Within r2SCAN+rVV10, the etch step (*Si)2(*SiH)SiCl + Cl2(g) → (*Si)2SiCl2 + *SiHCl (Cl2 breaking the Si-Si dimer bond) on H-terminated Si(100)-(2×1), one H per dimer atom (1.18 nm² cell) is found to have a zero-point correction to the activation barrier (from the adsorbed state) of -0.02 eV, a zero-point correction to the transition-state energy (relative to the separated reactants) of 0.00 eV, a zero-point correction to the adsorption energy before reaction of 0.02 eV and a zero-point correction to the reaction energy (from the separated reactants to the product) of 0.06 eV.
Within r2SCAN+rVV10, the reaction O-Mo(NMe2)3* + H2O → O-Mo(NMe2)2(OH)* + HNMe2 (co-reactant's ligand exchange; following O-H* + Mo(NMe2)4 → O-Mo(NMe2)3* + HNMe2; the grafted Mo is bonded to one O of the surface) on α-cristobalite SiO2(101) with 4.9 single silanols per nm² (1.63 nm² cell) is found to have a zero-point correction to the activation barrier (from the adsorbed state) of -0.04 eV, a zero-point correction to the transition-state energy (relative to the separated reactants) of 0.09 eV, a zero-point correction to the adsorption energy before reaction of 0.12 eV and a zero-point correction to the reaction energy (from the separated reactants to the separated products) of 0.10 eV.
The reaction AsH2C(CH3)3(g) → AsHC(CH3)3* + H* (dissociative adsorption; AsHC(CH3)3 goes to the Si atom and H to the Ge atom) at neighbouring atoms of two dimers in one row (bare Si and bare Ge) on 2×1 reconstruction of the clean Si(001) surface (2.36 nm² cell) was studied in r2SCAN+rVV10, where its zero-point correction to the activation barrier (from the adsorbed state) equals -0.10 eV, its zero-point correction to the transition-state energy (relative to the separated reactants) equals -0.07 eV and its zero-point correction to the adsorption energy before reaction equals 0.03 eV.
Within r2SCAN+rVV10, the reaction O-Hf(C5H5)(NMe2)2* + H2O → O-Hf(C5H5)(NMe2)(OH)* + HNMe2 (co-reactant's ligand exchange; following O-H* + HfCp(NMe2)3 → O-Hf(C5H5)(NMe2)2* + HNMe2; the grafted Hf is bonded to two O of the surface) on hydroxylated monoclinic HfO2(-111) with 2.3×10¹⁴ cm⁻² terminal and 2.3×10¹⁴ cm⁻² bridging OH groups (1.31 nm² cell) is found to have a zero-point correction to the activation barrier (from the adsorbed state) of -0.08 eV, a zero-point correction to the transition-state energy (relative to the separated reactants) of 0.05 eV, a zero-point correction to the adsorption energy before reaction of 0.13 eV and a zero-point correction to the reaction energy (from the separated reactants to the separated products) of 0.05 eV.